Simulation summary

Formula	Symmetry	Method	Result
monoclinic Cs3Rb2InBr6	C2/m, no. 12	r²SCAN+rVV10	magnitude of the In quadrupole coupling constant 14.4 MHz; highest pure quadrupole resonance frequency of indium 2.38 MHz
tetragonal MnPd9Ga2	P4/mmm, no. 123	r2SCAN	magnitude of the Ga quadrupole coupling constant 1.01 MHz; highest pure quadrupole resonance frequency of gallium 0.503 MHz
Cs2InV2F7	I4/mmm	r²SCAN+U	magnitude of the In quadrupole coupling constant 3.28 MHz; highest pure quadrupole resonance frequency of indium 0.546 MHz; EFG Vzz (V) -1.48 ×10²¹ V/m²; V-site field-gradient asymmetry parameter 0.00; magnitude of the V quadrupole coupling constant 1.86 MHz; highest pure quadrupole resonance frequency of vanadium 0.398 MHz
Sc2VPt9	P4/mmm	r2SCAN	magnitude of the V quadrupole coupling constant 3.93 MHz; highest pure quadrupole resonance frequency of vanadium 0.842 MHz
IrGaGe2	Cmcm	r2SCAN	magnitude of the Ge quadrupole coupling constant 25.0 MHz; highest pure quadrupole resonance frequency of germanium 4.10 MHz
orthorhombic BaMnAl4	Pmma, no. 51	r2SCAN	magnitude of the Mn quadrupole coupling constant 36.2 MHz; highest pure quadrupole resonance frequency of manganese 9.89 MHz
orthorhombic InAm2NbO7	Imma, no. 74	r2SCAN	magnitude of the Nb quadrupole coupling constant 86.1 MHz; highest pure quadrupole resonance frequency of niobium 14.2 MHz
trigonal ordered Ba0.5Ca0.5MgGa	P-3m1, no. 164	r2SCAN	magnitude of the Ca quadrupole coupling constant 0.602 MHz; highest pure quadrupole resonance frequency of calcium 0.129 MHz; EFG Vzz (Mg) 1.34 ×10²¹ V/m²; Mg-site field-gradient asymmetry parameter 0.00; magnitude of the Mg quadrupole coupling constant 6.43 MHz; highest pure quadrupole resonance frequency of magnesium 1.93 MHz
Mg3Cu4Ge2	P-62m	r2SCAN	magnitude of the Ge quadrupole coupling constant 11.2 MHz; highest pure quadrupole resonance frequency of germanium 1.87 MHz
monoclinic Tl2CeBr2Cl4	C2/m, no. 12	r²SCAN+rVV10	magnitude of the Br quadrupole coupling constant 28.7 MHz; highest pure quadrupole resonance frequency of bromine 14.4 MHz; EFG Vzz (Cl) 1.35 ×10²¹ V/m²; Cl-site field-gradient asymmetry parameter 0.52; magnitude of the Cl quadrupole coupling constant 2.66 MHz; highest pure quadrupole resonance frequency of chlorine 1.39 MHz
tetragonal NbRu3Ga2	P4/mmm, no. 123	r2SCAN	magnitude of the Ga quadrupole coupling constant 4.70 MHz; highest pure quadrupole resonance frequency of gallium 2.35 MHz
rhombohedral Sc4Ru2ZnSn	R-3m, no. 166	r2SCAN	magnitude of the Zn quadrupole coupling constant 0.511 MHz; highest pure quadrupole resonance frequency of zinc 0.153 MHz; EFG Vzz (Sn) 0.58 ×10²¹ V/m²; Sn-site field-gradient asymmetry parameter 0.00
hexagonal Y3Mg3IrCuZn	P-6, no. 174	r2SCAN	magnitude of the Zn quadrupole coupling constant 7.45 MHz; highest pure quadrupole resonance frequency of zinc 2.24 MHz
tetragonal VMnRh2	P4/mmm, no. 123	r2SCAN	magnitude of the Mn quadrupole coupling constant 1.65 MHz; highest pure quadrupole resonance frequency of manganese 0.496 MHz; EFG Vzz (Rh) 4.43 ×10²¹ V/m²; Rh-site field-gradient asymmetry parameter 0.62
orthorhombic Na2CoFeF8	Cmmm, no. 65	r²SCAN+U	magnitude of the Co quadrupole coupling constant 124 MHz; highest pure quadrupole resonance frequency of cobalt 26.5 MHz; EFG Vzz (Fe) -8.87 ×10²¹ V/m²; Fe-site field-gradient asymmetry parameter 0.77
monoclinic BiCuIrO6	Pc, no. 7	r²SCAN+U	magnitude of the Cu quadrupole coupling constant 107 MHz; highest pure quadrupole resonance frequency of copper 60.3 MHz
orthorhombic MgTa2O6	Pmn21, no. 31	r2SCAN	magnitude of the Ta quadrupole coupling constant 654 MHz; highest pure quadrupole resonance frequency of tantalum 133 MHz
CaLa2Ga	Cmcm	r2SCAN	magnitude of the La quadrupole coupling constant 31.1 MHz; highest pure quadrupole resonance frequency of lanthanum 6.61 MHz; EFG Vzz (Ga) 5.18 ×10²¹ V/m²; Ga-site field-gradient asymmetry parameter 0.94; magnitude of the Ga quadrupole coupling constant 21.4 MHz; highest pure quadrupole resonance frequency of gallium 12.2 MHz
tetragonal TiIr2Cu	P4/mmm, no. 123	r2SCAN	magnitude of the Cu quadrupole coupling constant 7.33 MHz; highest pure quadrupole resonance frequency of copper 3.67 MHz
tetragonal Ba4AlP4	P42/nmc, no. 137	r²SCAN+rVV10	magnitude of the Al quadrupole coupling constant 1.32 MHz; highest pure quadrupole resonance frequency of aluminum 0.397 MHz; EFG Vzz (P) -1.82 ×10²¹ V/m²; P-site field-gradient asymmetry parameter 0.97
monoclinic NaTl2InI4	P2/m, no. 10	r²SCAN+rVV10	magnitude of the In quadrupole coupling constant 12.4 MHz; highest pure quadrupole resonance frequency of indium 1.94 MHz
CsGeVF6	P1	r²SCAN+U	magnitude of the Ge quadrupole coupling constant 77.0 MHz; highest pure quadrupole resonance frequency of germanium 12.8 MHz; EFG Vzz (V) 6.56 ×10²¹ V/m²; V-site field-gradient asymmetry parameter 0.77; magnitude of the V quadrupole coupling constant 8.25 MHz; highest pure quadrupole resonance frequency of vanadium 1.65 MHz
orthorhombic Hf(SO4)2·4H2O	Fddd, no. 70	r²SCAN+rVV10	magnitude of the S quadrupole coupling constant 2.75 MHz; highest pure quadrupole resonance frequency of sulfur 1.41 MHz
orthorhombic TiV2Ru	Immm, no. 71	r2SCAN	magnitude of the V quadrupole coupling constant 1.43 MHz; highest pure quadrupole resonance frequency of vanadium 0.286 MHz; EFG Vzz (Ru) -5.91 ×10²¹ V/m²; Ru-site field-gradient asymmetry parameter 0.08; magnitude of the Ru quadrupole coupling constant 65.7 MHz; highest pure quadrupole resonance frequency of ruthenium 19.7 MHz
hexagonal BaLa2Si6	P6/mmm, no. 191	r2SCAN	magnitude of the La quadrupole coupling constant 8.24 MHz; highest pure quadrupole resonance frequency of lanthanum 1.76 MHz; EFG Vzz (Si) -3.21 ×10²¹ V/m²; Si-site field-gradient asymmetry parameter 0.26
tetragonal Ni7GaSb2	I4/mmm, no. 139	r2SCAN	magnitude of the Sb quadrupole coupling constant 142 MHz; highest pure quadrupole resonance frequency of antimony 42.5 MHz
monoclinic CaCoO3	P21/m, no. 11	r²SCAN+U	magnitude of the Co quadrupole coupling constant 134 MHz; highest pure quadrupole resonance frequency of cobalt 28.6 MHz
monoclinic Ba2Pd6ZnGa	C2/m, no. 12	r2SCAN	magnitude of the Zn quadrupole coupling constant 26.3 MHz; highest pure quadrupole resonance frequency of zinc 7.85 MHz; EFG Vzz (Ga) -11.8 ×10²¹ V/m²; Ga-site field-gradient asymmetry parameter 0.00; magnitude of the Ga quadrupole coupling constant 48.6 MHz; highest pure quadrupole resonance frequency of gallium 24.3 MHz
tetragonal LaMoO4	P4/nbm, no. 125	r²SCAN+U	magnitude of the Mo quadrupole coupling constant 1.34 MHz; highest pure quadrupole resonance frequency of molybdenum 0.402 MHz; EFG Vzz (O) 4.35 ×10²¹ V/m²; O-site field-gradient asymmetry parameter 0.50; magnitude of the O quadrupole coupling constant 2.69 MHz; highest pure quadrupole resonance frequency of oxygen 0.773 MHz
Sc3NiRh2Ga3	P-62m	r2SCAN	magnitude of the Ni quadrupole coupling constant 15.1 MHz; highest pure quadrupole resonance frequency of nickel 7.54 MHz; EFG Vzz (Rh) 10.3 ×10²¹ V/m²; Rh-site field-gradient asymmetry parameter 0.00; EFG Vzz (Ga) 2.31 ×10²¹ V/m²; Ga-site field-gradient asymmetry parameter 0.35
Rb2LaScSe4	P2/m	r²SCAN+rVV10	magnitude of the Sc quadrupole coupling constant 5.29 MHz; highest pure quadrupole resonance frequency of scandium 1.09 MHz
hexagonal Sc3Zn4Ge2	P-62m, no. 189	r2SCAN	magnitude of the Ge quadrupole coupling constant 42.7 MHz; highest pure quadrupole resonance frequency of germanium 7.12 MHz